Computed values

Within LAK on r2SCAN geometries, a Ga atom (bonded to 4 O; 3.05 Å from the defect) at interstitial H (charge +1; as a hydroxyl; nearest metals In at 2.4 Å, In at 2.6 Å, Ga at 2.9 Å, Ga at 3.0 Å and Zn at 3.2 Å) in a-InGaZnO$_4$ (low density, 5.24 g/cc) (remark: such values missed their lab check; a learned potential made the glass) is found to have a ⁷¹Ga quadrupolar coupling constant C_Q of 11.7 MHz.
Within HSE06 ΔSCF on r2SCAN+rVV10 geometries, a Hf atom (in Cl3HfMgO; bonded to O and 3 Cl) of the adsorbed product of the step Mg-O-H* + HfCl4 → Mg-O-HfCl3* + HCl (earlier: MgCp2 binds at O-H and loses Cp as CpH, then H2O replaces the grafted group's Cp with OH, releasing CpH) on OH-terminated α-cristobalite SiO$_2$(101) bearing 4.9 single Si–OH groups per square nanometer (areal coverage of 0.61 per square nanometer) (remark: its lab check passed, but had no case like this; its calibration, in a metal, may not carry over; the product may have lower forms; less sure for a transition metal in a compound) is found to have a Hf 4f7/2 BE (vs. E$_{vac}$ of the adsorbate-free surface, one-point calibration to experiment) of 22.56 eV.
Within harmonic transition-state theory on r2SCAN+rVV10//rev-vdW-DF2, the bond scission of adsorbed CHCHO that gives C$_2$H$_2$* and O* on ruthenium (10$\bar{1}$1) (remark: the same calculation in rev-vdW-DF2 missed its lab check on barriers) is found to have a decadic logarithm of the forward rate coefficient in s⁻¹ at 200 °C of 7.0, a decadic logarithm of the forward rate coefficient in s⁻¹ at 300 °C of 8.1, a decadic logarithm of the forward rate coefficient in s⁻¹ at 400 °C of 8.8 and a log10 of the reverse rate coefficient in s⁻¹ per surface site at 300 °C, for unit coverages of the reacting species of -2.3.
Within HSE06, a rhodium-on-hafnium substitution in monoclinic HfO$_2$ (total magnetization (μB): 0 for q = -1, 1 for q = -2) (remark: such values missed their lab check) is found to have a ΔE$_{rel}$ at q = -1, initial geometry q = -2 of 1.45 eV, a Huang–Rhys factor S for relaxation in charge state -1 from the geometry of charge state -2 of 33, an effective harmonic phonon energy of the q = -1 potential energy curve in the -1/-2 configuration coordinate diagram of 39 meV, a ΔE$_{rel}$ at q = -2, initial geometry q = -1 of 1.29 eV, a Huang–Rhys factor S for relaxation in charge state -2 from the geometry of charge state -1 of 35 and an effective harmonic phonon energy of the q = -2 potential energy curve in the -1/-2 configuration coordinate diagram of 32 meV.
Within PBEsol on r2SCAN geometries, the recoil ejection of SiCl3 from the surface of Si(111), with one H on each top Si atom, then modified (added HCl: 5.2 per nm²) (kick along the outward normal to the group SiCl3 as a whole, which has 1 Si-Si bond to the surface and whose Si lies 1.72 Å below the highest atom, 1.15 nm² cell at 0 K) (remark: the same calculation in r2SCAN missed its lab check on differences between elements' cohesive energies) is found to have a single-point removal energy of neutral SiCl$_3$ with no geometry optimization of 3.21 eV.